1. tetragonal ordered Ga₀.₂Al₀.₈P (space group I4̄, tetragonal): PET-MAD-S 1.6 (machine-learned potential) C44 62.90 GPa, Poisson's ratio (Voigt–Reuss–Hill average) 0.249, estimated Vickers hardness (empirical correlation) 7.252 GPa, isotropic aggregate V_P 7.303 km/s, polycrystalline shear wave velocity 4.219 km/s, Debye temperature Θ_D from the average sound velocity 509.8 K
2. tetragonal YCuZnAl₂ (space group I4mm, tetragonal): MACE-MPA-0 (machine-learned potential) C44 61.20 GPa, Poisson's ratio (Voigt–Reuss–Hill average) 0.277, isotropic aggregate V_P 5.441 km/s, polycrystalline shear wave velocity 3.021 km/s, Debye temperature Θ_D from the average sound velocity 381.8 K
3. trigonal InGeTe₃ (space group P3̄1m, trigonal): rVV10 C44 8.18 GPa, Poisson's ratio (Voigt–Reuss–Hill average) 0.290
4. rhombohedral Mn₃HgS₂Se₂ (space group R3m, rhombohedral): SevenNet-0 (machine-learned potential) (remark: not the ground state) C44 10.96 GPa, Poisson's ratio (Voigt–Reuss–Hill average) 0.389, isotropic aggregate V_P 3.796 km/s, polycrystalline shear wave velocity 1.619 km/s, Debye temperature Θ_D from the average sound velocity 185.2 K